{"compound": "(2×2)-O/Ru(0001) (0.25 ML, hcp hollow)", "system": "surface Ru atom (bonded to H, O and 9 Ru, and to As of the adsorbate; 1.0 Å below the adsorbate-free surface's top heavy atom; one of 2 alike) beside reacted AsH3 (split into As (on Ru) and 3 × H (on Ru)), adsorbed at an areal density of 0.99/nm²", "method": "PBEsol ΔSCF on r2SCAN+rVV10 geometries", "remark": "its lab check passed, but had no case like this; other products may be lower", "Ru 3d5/2 BE (vs. EF, one-point calibration to experiment) [eV]": 280.03, "Ru 3d5/2 binding energy shift relative to the substrate peak [eV]": 0.04}